Computed values

[DFT-PBE] InGaAlP3 (Cm), (010) surface, 8.0 Å film: mean nearest-neighbor separation = 2.389 Å, slab thickness d between the centres of the outermost atoms = 6.532 Å, shortest nearest-neighbor distance = 2.339 Å
[DFT-PBEsol] Ir2Se3 (Pbcn), (010) surface, 6.3 Å film: mean nearest-neighbor separation = 2.408 Å, slab thickness d between the centres of the outermost atoms = 5.652 Å, shortest nearest-neighbor distance = 2.372 Å
[DFT-PBEsol] rutile vanadium dioxide(001) surface (P4_2/mnm), 7.0 Å slab: mean nearest-neighbor separation = 1.822 Å, slab thickness d between the centres of the outermost atoms = 5.597 Å, shortest nearest-neighbor distance = 1.761 Å
[DFT-PBE] cobalt disilicide (CoSi2) (P-3m1), (11-20) surface, 7.0 Å slab: mean nearest-neighbor separation = 2.269 Å, slab thickness d between the centres of the outermost atoms = 5.481 Å, shortest nearest-neighbor distance = 2.210 Å
[DFT-PBE] VTa2C3(10-10) surface (P-3m1), 10.8 Å slab: mean nearest-neighbor separation = 2.068 Å, slab thickness d between the centres of the outermost atoms = 9.511 Å, shortest nearest-neighbor distance = 1.937 Å
[DFT-r2SCAN] PdCo2Si6 (P-3m1), (10-10) surface, 9.8 Å film: mean nearest-neighbor separation = 2.281 Å, slab thickness d between the centres of the outermost atoms = 8.761 Å, shortest nearest-neighbor distance = 2.209 Å
[DFT-PBEsol] Cu2ScPS2(100) surface (I4/mmm), 7.3 Å slab: mean nearest-neighbor separation = 2.312 Å, slab thickness d between the centres of the outermost atoms = 6.361 Å, shortest nearest-neighbor distance = 2.183 Å
[DFT-PBE] InAgAu3(11-20) surface (P3m1), 9.2 Å slab: mean nearest-neighbor separation = 2.792 Å, slab thickness d between the centres of the outermost atoms = 6.995 Å, shortest nearest-neighbor distance = 2.745 Å
[DFT-PBE] Mo2TiHfC4(010) surface (C2/m), 4.7 Å slab: mean nearest-neighbor separation = 2.079 Å, slab thickness d between the centres of the outermost atoms = 3.172 Å, shortest nearest-neighbor distance = 2.022 Å
[PBE+D3(BJ)] MoSSe (P-3m1), sheet, 5 layers: mean nearest-neighbor separation = 2.445 Å, vertical distance between the top and bottom atoms = 28.20 Å, mean spacing of neighbouring layers = 6.237 Å
[DFT-PBEsol] Os2LuSi2(100) surface (I4/mmm), 4.1 Å slab: mean nearest-neighbor separation = 2.507 Å, slab thickness d between the centres of the outermost atoms = 2.915 Å, shortest nearest-neighbor distance = 2.428 Å
[DFT-PBEsol] Zr2HfCN2(10-10) surface (P-3m1), 11.2 Å slab: mean nearest-neighbor separation = 2.170 Å, slab thickness d between the centres of the outermost atoms = 9.934 Å, shortest nearest-neighbor distance = 2.015 Å
[DFT (LDA)] TiRu, (110) thin film, t ≈ 9 Å, outermost Ru atoms replaced with Ni: mean nearest-neighbor separation = 2.492 Å, vertical distance between the top and bottom atoms = 6.358 Å, dNN between a substituted site and the rest of the film = 2.417 Å
[DFT-PBEsol] Ga3Zr(100) surface (I4/mmm), 7.7 Å slab: mean nearest-neighbor separation = 2.732 Å, slab thickness d between the centres of the outermost atoms = 6.050 Å, shortest nearest-neighbor distance = 2.708 Å
[DFT-PBEsol] GaAlP2 (Pmn21), (100) surface, 3.8 Å film: mean nearest-neighbor separation = 2.290 Å, slab thickness d between the centres of the outermost atoms = 2.310 Å, shortest nearest-neighbor distance = 2.283 Å
[DFT-PBE] Ti2GeSi3(100) surface (C2), 6.4 Å slab: mean nearest-neighbor separation = 2.555 Å, slab thickness d between the centres of the outermost atoms = 4.522 Å, shortest nearest-neighbor distance = 2.518 Å
[DFT-PBEsol] Na3I2Br (P-6m2), (11-20) surface, 8.6 Å film: mean nearest-neighbor separation = 2.966 Å, slab thickness d between the centres of the outermost atoms = 6.912 Å, shortest nearest-neighbor distance = 2.822 Å
[DFT-PBEsol] Mg2YbSb2(0001) surface (P-3m1), 7.4 Å slab: mean nearest-neighbor separation = 2.844 Å, slab thickness d between the centres of the outermost atoms = 4.950 Å, shortest nearest-neighbor distance = 2.746 Å
[DFT-PBEsol] FeMnTe2(11-20) surface (P-3m1), 6.1 Å slab: mean nearest-neighbor separation = 2.521 Å, slab thickness d between the centres of the outermost atoms = 4.135 Å, shortest nearest-neighbor distance = 2.441 Å
[DFT-r2SCAN] MnP-type ruthenium arsenide(001) surface, 12.7 Å slab: mean nearest-neighbor separation = 2.449 Å, slab thickness d between the centres of the outermost atoms = 11.77 Å, shortest nearest-neighbor distance = 2.413 Å
[DFT-PBEsol] TaZr(010) surface (Cmmm), 14.3 Å slab: mean nearest-neighbor separation = 2.854 Å, slab thickness d between the centres of the outermost atoms = 12.28 Å, shortest nearest-neighbor distance = 2.700 Å
[DFT-PBEsol] CaHfO2F2 (R3m), (11-20) surface, 5.5 Å film: mean nearest-neighbor separation = 2.046 Å, slab thickness d between the centres of the outermost atoms = 7.107 Å, shortest nearest-neighbor distance = 1.914 Å
[DFT-PBE] LiGe(110) surface (I4_1/a), 7.0 Å slab: mean nearest-neighbor separation = 2.645 Å, slab thickness d between the centres of the outermost atoms = 5.864 Å, shortest nearest-neighbor distance = 2.547 Å
[DFT (LDA)] Sn2CuPt(10-10) surface (P-3m1), 14.1 Å slab: mean nearest-neighbor separation = 2.611 Å, slab thickness d between the centres of the outermost atoms = 12.74 Å, shortest nearest-neighbor distance = 2.560 Å